First-principles data

crystal  space group  experiment  theory  calculated smallest direct gap [eV]
Pb4SSeTe2  #160  -  B3LYP  2.199
orthorhombic perovskite BaTiO3  -  BaTiO3 (P4mm): smallest direct gap = 3.05 eV (298 K, optical absorption)  r2SCAN  2.949